Ga4BSb5 (space group Imm2); hybrid DFT (HSE06); calculated smallest direct gap 0.671 eV; hole mass (harmonic mean over directions) 0.100 m_e
Li2SiS3 (space group Cmc21); hybrid DFT (HSE06); calculated smallest direct gap 4.346 eV
ilmenite-type TiZnO3, +0.75% uniaxial strain along [0001]; DFT-PBEsol; calculated smallest direct gap 3.084 eV [experiment: unstrained TiZnO3 (R-3): band gap = 3.1 eV]
AgLi3Br3I (space group Cm); RS-DDH; calculated smallest direct gap 5.573 eV
AlGaInP3 (space group Pmm2); r2SCAN+D4; calculated smallest direct gap 1.840 eV
Rb2SiCl6 (space group Fm-3m); RS-DDH; calculated smallest direct gap 6.389 eV
ordered Sc0.75Al0.25N (space group R-3m); hybrid DFT (HSE06); calculated smallest direct gap 2.668 eV
HfCu2Te3 (space group P2_1/m); hybrid DFT (HSE06); calculated smallest direct gap 0.667 eV
MgO (space group P6_3/m); DFT (r2SCAN); calculated smallest direct gap 3.903 eV [experiment: MgO (rock-salt, Fm-3m): band gap = 7.8 eV (approximate)]
NaBrF2 (space group P6_3/mmc), on the lattice of NaClF2; hybrid DFT (HSE06); calculated smallest direct gap 3.134 eV
Zn3YAs3 (space group P6_3/mmc); SOGGA11; calculated smallest direct gap 0.891 eV
GeSi5C6 (space group P3m1), on the lattice of SnSi5C6; hybrid DFT (HSE06); calculated smallest direct gap 4.088 eV
B-type Sc2O3 (space group C2/m); TM; calculated smallest direct gap 3.889 eV [experiment: Sc2O3 (bixbyite, Ia-3): band gap = 6.3 eV]
AuBa2P (space group R3m); evGW0@r2SCAN; calculated smallest direct gap 1.390 eV
PtSn2S6 (space group C2/m); rVV10; calculated smallest direct gap 1.337 eV
Ge2SiN4 (space group Fd-3m), +3% biaxial strain in the (111) plane; hybrid DFT (HSE06); calculated smallest direct gap 2.548 eV
AuKC2 (space group P4_2/mmc), +2.4% biaxial strain in the (001) plane; DFT-PBEsol; calculated smallest direct gap 2.043 eV
Al2BAs3 (space group I-4m2), +0.75% biaxial strain in the (001) plane; hybrid DFT (HSE06); calculated smallest direct gap 1.599 eV
Si (space group C2/m), at 1 GPa; EV93; calculated smallest direct gap 0.765 eV [experiment: Si (phase not stated) at ambient pressure: smallest direct gap = 3.4 eV (4.2 K, at Γ point)]
K2FCl (space group R-3m); TASK; calculated smallest direct gap 8.610 eV
Sn4CdS2Se3 (space group R3m); r2SCAN50; calculated smallest direct gap 3.417 eV
BiSrAsO6 (space group P312), -1.2% biaxial strain in the (0001) plane; BLYP; calculated smallest direct gap 1.560 eV
CdKSb (space group P4/nmm); DFT (r2SCAN) (remark: doubtful: the gap is so narrow that the bands may be crossed or inverted); calculated smallest direct gap 0.058 eV
Cd2GeO4 (space group C2/m); PBEsol+U; calculated smallest direct gap 0.567 eV